Compound & Symmetry & Method & ΔH$_{mix}$ relative to GaSb (F-43m) and GaP (F-43m) [meV/atom] \\
\hline
Ga2SbP & P-4m2 & DFT (PBE) & 74.70 \\